Compound  Space group  Case  Theory  Remark  Result  observed
Ca2Si5N8  Cc  -  r2SCAN  -  net magnetization 0.00 Bohr magnetons per atom  -
manganous carbonate  P2/c  -  the RPA on formation and cohesion (on r2SCAN's orbitals)  from α-Mn and O2 molecules  RPA formation energy -1.749 eV/atom  MnCO3 (hexagonal, R-3c): formation enthalpy -894.1 kJ/mol
Ce5Ga2Ge  I4/mcm  -  r2SCAN  the magnetic order is undecided  net magnetization 0.91 Bohr magnetons per atom  -
LiCaP  P-6m2  -  r2SCAN  -  theoretical bandgap energy 0.83 eV  -
HfVSi  P4/nmm  (1 1 2) facet  r2SCAN  -  surface energy σ 2.56 J m-2  -
Hf2Zr2O  P-3m1  -  r2SCAN  -  net magnetization 0.00 Bohr magnetons per atom  -
Fe2TeO6  Pbcn  -  r2SCAN+U  -  net magnetization 0.00 Bohr magnetons per atom  -
CuGaSnSe4  I-4  -  AFQMC on the volume (with the RPA's size correction)  -  AFQMC bulk modulus 40.6 GPa; AFQMC atomic volume 24.40 Å3/atom; relative AFQMC correction to the equilibrium volume -3.0 %  -
Mn3Fe26  R3m  -  r2SCAN  -  max. atomic moment 3.12 μB; saturation magnetic polarisation Js 1.96 T; absolute DOS spin polarization at EF 53 %; min(E_non-FM) − EFM -22 meV per magnetic atom  -
ikunolite (Bi4S3)  -  -  HSE06  -  theoretical bandgap energy 0.00 eV  -
SbAsSe3  P21/c  light: 638, lifetime: 1, gap: HSE06, bands: semilocal  HSE06, with r2SCAN's spin-orbit correction  -  theoretical energy gap of the cell's light-absorbing material 1.67 eV  -
VFeCo4Ga2  P4/mmm  -  r2SCAN  -  E_form -0.28 eV/atom  -